isolated NH3 molecule on defect-free, free-standing hexagonal bilayer SiO2, at the maximum of the minimum-energy path through the sheet
functional: r2SCAN+rVV10
longest N-H bond length in the molecule: 1.009 Å
pore dilation (average lateral displacement of the closest sheet atoms away from the guest species): 0.06 Å
max. atomic displacement (sheet): 0.22 Å
energy cost of deforming the sheet: 0.29 eV
net spin magnetisation: 0.00 Bohr magnetons